1. trigonal MoInO4 (01-12) in No. 164, outermost layer 2 O, subsurface O, from the bulk band edges: r2SCAN+U EA 3.49 eV
2. hexagonal RbMgCO3F (11-20) in No. 189, outermost layer 2 Rb, subsurface 2 O, from the bulk band edges: r2SCAN EA -1.13 eV
3. hübnerite (manganese tungstate), (110) slab, outermost layer O, subsurface O, from the bulk band edges: r2SCAN+U EA 4.75 eV
4. tetragonal K4OBr2 (101) in No. 139, outermost layer a half layer of K, subsurface Br, from the bulk band edges: HSE06 EA 0.97 eV
5. monoclinic CsYP2O7 (cesium yttrium pyrophosphate) in No. 14, (010) slab, outermost layer O, subsurface O, from the bulk band edges: r2SCAN EA 0.12 eV
6. ZnSn2O5 in Cmcm, (001) surface, ending in ZnO over O, from the bulk band edges: HSE06 EA 3.87 eV
7. tetragonal ordered HgSn0.5Si0.5P2 (110) in No. 82, outermost layer HgSiP2, subsurface P, from the bulk band edges: HSE06 EA 4.44 eV
8. tetragonal ordered MgTe0.25Se0.5S0.25 (001) in No. 115, outermost layer a half layer of Te, subsurface Mg, from the bulk band edges: HSE06 EA 4.58 eV
9. cinnabar-type HgSe in P3221, (11-20) surface, ending in Hg over 2 Se and 2 Hg, from the bulk band edges: HSE06 EA 4.38 eV
10. rhombohedral CoAgS2 (01-15) in No. 166, outermost layer a half layer of Ag, subsurface S, from the bulk band edges: HSE06 EA 4.28 eV
11. rhombohedral Cs3B12H12Br (10-11) in No. 166, outermost layer a half layer of Cs2Br, subsurface H, from the bulk band edges: HSE06 EA 0.26 eV
12. monoclinic FeMnBaF7 (010) in No. 14, outermost layer F, subsurface F and Mn, from the bulk band edges: HSE06 EA 4.79 eV
13. Ba5(PO4)3F in P63/m, (0001) surface, ending in half a plane of Ba over 3 O, from the bulk band edges: HSE06 EA -0.87 eV
14. tetragonal ZrS (zirconium monosulfide) in No. 109, (103) slab, outermost layer S, subsurface ZrS, from the bulk band edges: HSE06 EA 3.50 eV
15. CaSi2B2O8 in Pnma, (101) surface, ending in 2 O over Ca, from the bulk band edges: HSE06 EA 0.81 eV
16. SrCaTi2O6 in Pmc21, (210) surface, ending in O over O and O, from the bulk band edges: HSE06 EA 3.63 eV